{"compound": "C8 N8 Ni2 W1", "space_group": "No. 140", "method": "Boltzmann equation in r²SCAN", "r2SCAN BTE coherent share of κ_lat at room temperature [%]": 16.43, "r2SCAN Boltzmann-transport lattice thermal conductivity anisotropy (highest/lowest direction) at room temperature": 1.37, "minimum principal component of κph(300 K) from the BTE at the r²SCAN level [W m⁻¹ K⁻¹]": 2.28, "⟨Γ/ω⟩ (phonon BTE, r2SCAN, 300 K) [%]": 2.71, "avg. lattice thermal conductivity (LTC) at room temperature with the r2SCAN meta-GGA [W m⁻¹ K⁻¹]": 2.6}
{"compound": "ZnBe2S3", "space_group": "Fdd2", "method": "Boltzmann equation in r²SCAN", "r2SCAN BTE coherent share of κ_lat at room temperature [%]": 1.50, "⟨Γ/ω⟩ (phonon BTE, r2SCAN, 300 K) [%]": 0.58, "avg. lattice thermal conductivity (LTC) at room temperature with the r2SCAN meta-GGA [W m⁻¹ K⁻¹]": 19.8}
{"compound": "MgBe2Se3", "space_group": "Cc", "method": "Boltzmann equation in r²SCAN", "r2SCAN BTE coherent share of κ_lat at room temperature [%]": 0.98, "r2SCAN Boltzmann-transport lattice thermal conductivity anisotropy (highest/lowest direction) at room temperature": 1.06, "minimum principal component of κph(300 K) from the BTE at the r²SCAN level [W m⁻¹ K⁻¹]": 18.99, "⟨Γ/ω⟩ (phonon BTE, r2SCAN, 300 K) [%]": 0.60, "avg. lattice thermal conductivity (LTC) at room temperature with the r2SCAN meta-GGA [W m⁻¹ K⁻¹]": 19.4}
{"compound": "ordered PtSe₀.₅S₀.₅", "space_group": "No. 115", "method": "Boltzmann equation in r²SCAN", "r2SCAN BTE coherent share of κ_lat at room temperature [%]": 0.05, "r2SCAN Boltzmann-transport lattice thermal conductivity anisotropy (highest/lowest direction) at room temperature": 1.18, "minimum principal component of κph(300 K) from the BTE at the r²SCAN level [W m⁻¹ K⁻¹]": 43.84, "⟨Γ/ω⟩ (phonon BTE, r2SCAN, 300 K) [%]": 0.31, "avg. lattice thermal conductivity (LTC) at room temperature with the r2SCAN meta-GGA [W m⁻¹ K⁻¹]": 49.0}
{"compound": "Se1 Sn3 Te2", "space_group": "No. 8", "method": "Boltzmann equation in r²SCAN+rVV10", "r2SCAN BTE coherent share of κ_lat at room temperature [%]": 24.64, "r2SCAN Boltzmann-transport lattice thermal conductivity anisotropy (highest/lowest direction) at room temperature": 1.18, "minimum principal component of κph(300 K) from the BTE at the r²SCAN level [W m⁻¹ K⁻¹]": 1.17, "⟨Γ/ω⟩ (phonon BTE, r2SCAN, 300 K) [%]": 4.79, "average lattice thermal conductivity at room temperature from the Boltzmann transport equation with r2SCAN [W m⁻¹ K⁻¹]": 1.28}
{"compound": "zinc gallium oxide (ZnGa₂O₄)", "space_group": "No. 148", "observed": "ZnGa2O4 (spinel, Fd-3m): thermal conductivity 22.13 W/(m K) (single crystal, 298 K)", "method": "Boltzmann equation in r²SCAN", "r2SCAN BTE coherent share of κ_lat at room temperature [%]": 10.26, "r2SCAN Boltzmann-transport lattice thermal conductivity anisotropy (highest/lowest direction) at room temperature": 2.09, "κ_lat along the lowest-conductivity axis (T = 300 K, r²SCAN) [W m⁻¹ K⁻¹]": 5.60, "⟨Γ/ω⟩ (phonon BTE, r2SCAN, 300 K) [%]": 1.18, "average lattice thermal conductivity at room temperature from the Boltzmann transport equation with r2SCAN [W m⁻¹ K⁻¹]": 7.68}
{"compound": "Cd1 Cu2 Ge1 Te4", "space_group": "No. 121", "method": "Boltzmann equation in r²SCAN+rVV10", "r2SCAN BTE coherent share of κ_lat at room temperature [%]": 1.64, "r2SCAN Boltzmann-transport lattice thermal conductivity anisotropy (highest/lowest direction) at room temperature": 1.28, "minimum principal component of κph(300 K) from the BTE at the r²SCAN level [W m⁻¹ K⁻¹]": 4.33, "⟨Γ/ω⟩ (phonon BTE, r2SCAN, 300 K) [%]": 1.65, "average lattice thermal conductivity at room temperature (r2SCAN+rVV10) [W m⁻¹ K⁻¹]": 5.1}
{"compound": "S3 V1", "space_group": "No. 11", "method": "Boltzmann equation in r²SCAN+rVV10", "r2SCAN BTE coherent share of κ_lat at room temperature [%]": 1.80, "mean relative phonon linewidth at room temperature (dispersion-corrected r2SCAN) [%]": 2.0}
{"compound": "SrNb2O4", "space_group": "Pbcm", "method": "Boltzmann equation in r²SCAN", "r2SCAN BTE coherent share of κ_lat at room temperature [%]": 2.00, "r2SCAN Boltzmann-transport lattice thermal conductivity anisotropy (highest/lowest direction) at room temperature": 3.30, "minimum principal component of κph(300 K) from the BTE at the r²SCAN level [W m⁻¹ K⁻¹]": 8.75, "⟨Γ/ω⟩ (phonon BTE, r2SCAN, 300 K) [%]": 0.50, "average lattice thermal conductivity at room temperature from the Boltzmann transport equation with r2SCAN [W m⁻¹ K⁻¹]": 21.00}
{"compound": "Lu1 O19 Ta7", "space_group": "No. 188", "method": "Boltzmann equation in r²SCAN", "r2SCAN BTE coherent share of κ_lat at room temperature [%]": 42.00, "⟨Γ/ω⟩ (phonon BTE, r2SCAN, 300 K) [%]": 5.50}
{"compound": "As1 Cd1 In1 S1", "space_group": "No. 160", "method": "Boltzmann equation in r²SCAN+rVV10", "r2SCAN BTE coherent share of κ_lat at room temperature [%]": 0.58, "r2SCAN Boltzmann-transport lattice thermal conductivity anisotropy (highest/lowest direction) at room temperature": 1.03, "minimum principal component of κph(300 K) from the BTE at the r²SCAN level [W m⁻¹ K⁻¹]": 12.20, "⟨Γ/ω⟩ (phonon BTE, r2SCAN, 300 K) [%]": 1.09, "average lattice thermal conductivity at room temperature from the Boltzmann transport equation with r2SCAN [W m⁻¹ K⁻¹]": 12.43}
{"compound": "beta-beryllium diiodide", "method": "Boltzmann equation in r²SCAN+rVV10", "r2SCAN BTE coherent share of κ_lat at room temperature [%]": 19.39, "r2SCAN Boltzmann-transport lattice thermal conductivity anisotropy (highest/lowest direction) at room temperature": 1.44, "minimum principal component of κph(300 K) from the BTE at the r²SCAN level [W m⁻¹ K⁻¹]": 0.64, "⟨Γ/ω⟩ (phonon BTE, r2SCAN, 300 K) [%]": 1.48, "average lattice thermal conductivity at room temperature (r2SCAN+rVV10) [W m⁻¹ K⁻¹]": 0.74}
{"compound": "Ca5Ga6O14", "space_group": "Cmc21", "method": "Boltzmann equation in r²SCAN", "r2SCAN BTE coherent share of κ_lat at room temperature [%]": 33.14, "⟨Γ/ω⟩ (phonon BTE, r2SCAN, 300 K) [%]": 3.02}
{"compound": "Al1 Au1 Sn1 Te4", "space_group": "No. 5", "method": "Boltzmann equation in r²SCAN+rVV10", "remark": "relaxed again to a volume 9% larger than its try's", "r2SCAN BTE coherent share of κ_lat at room temperature [%]": 3.27, "r2SCAN Boltzmann-transport lattice thermal conductivity anisotropy (highest/lowest direction) at room temperature": 3.72, "minimum principal component of κph(300 K) from the BTE at the r²SCAN level [W m⁻¹ K⁻¹]": 0.52, "⟨Γ/ω⟩ (phonon BTE, r2SCAN, 300 K) [%]": 2.43, "average lattice thermal conductivity at room temperature from the Boltzmann transport equation with r2SCAN [W m⁻¹ K⁻¹]": 1.26}
{"compound": "Ag1 B1 O4 Zn2", "space_group": "No. 121", "method": "Boltzmann equation in r²SCAN", "r2SCAN BTE coherent share of κ_lat at room temperature [%]": 3.11, "lattice thermal conductivity anisotropy κ_max/κ_min at room temperature (r2SCAN)": 1.4, "κ_lat along the lowest-conductivity axis (T = 300 K, r²SCAN) [W m⁻¹ K⁻¹]": 5.32, "r2SCAN average phonon linewidth-to-frequency ratio at room temperature [%]": 2.0, "average lattice thermal conductivity at room temperature from the Boltzmann transport equation with r2SCAN [W m⁻¹ K⁻¹]": 6.65}
{"compound": "tetragonal lead(II) titanate", "observed": "thermal conductivity 2 W/(m K) (single crystal)", "method": "Boltzmann equation in r²SCAN", "r2SCAN BTE coherent share of κ_lat at room temperature [%]": 6.50, "lattice thermal conductivity anisotropy κ_max/κ_min at room temperature (r2SCAN)": 1.8, "κ_lat along the lowest-conductivity axis (T = 300 K, r²SCAN) [W m⁻¹ K⁻¹]": 3.69, "r2SCAN average phonon linewidth-to-frequency ratio at room temperature [%]": 3.5, "average lattice thermal conductivity at room temperature from the Boltzmann transport equation with r2SCAN [W m⁻¹ K⁻¹]": 5.67}